Computed values

Q: What does ωB97M-V/SMD//B3LYP-D4 with no outer waters give for [As(C2H4NO2)(OH)3]− in water (seesaw, singlet, ligand bound by 1 amine N; ligand, in any protonation state: glycinate)?
A: The highest occupied orbital eigenvalue ε_H is -8.848 eV, the lowest unoccupied molecular orbital (LUMO) energy (state may be diffuse) is 1.166 eV, the implicit-solvent free energy of solvation is -307.9 kJ mol⁻¹ and the dipole moment about the center of mass is 14.16 D.

Q: What does ωB97M-V/SMD//B3LYP-D4 with no outer waters give for [TeO(C2HO4)2(OH)3]− in water (octahedral, singlet, ligand bound by 2 carboxyl O, protonated at carboxyl O ×2; ligand, in any protonation state: oxalate)?
A: The highest occupied orbital eigenvalue ε_H is -10.595 eV, the lowest unoccupied molecular orbital (LUMO) energy (state may be diffuse) is -0.803 eV, the implicit-solvent free energy of solvation is -280.1 kJ mol⁻¹ and the dipole moment about the center of mass is 9.68 D.